We ran vdW-DF2 on Ba₂In₆BiSb [Amm2, No. 38] and found that its density of states within about 0.2 eV of the Fermi energy is 0.618 states/eV per atom.